{"formula": "interstitial Sc in porous organosilicate glass (SiCOH) (methyl:Si ratio 2:3)", "case": "in the 0 charge state, mean over the most stable site of each cell", "xc": "r²SCAN", "remark": "this method missed its lab check; the glass is a bond-switching model", "NN distance around Sc [Å]": 1.92}
{"formula": "wolfram", "sg": "Im-3m, No. 229", "case": "Sc replacing W at a ⟨100⟩ dislocation of edge character, ⟨100⟩(011) slip system, dislocation line along ⟨011⟩, one defect every 8.9 Å along the dislocation", "xc": "GGA-PBEsol", "Sc nearest-neighbour distance at the dislocation core [Å]": 2.57, "q_Löwdin(Sc) at the dislocation core [e]": 0.34, "distance of the lowest-energy site from the dislocation core centre [Å]": 1.3, "excess Voronoi volume of its most stable site in the clean dislocation core [%]": 24.5}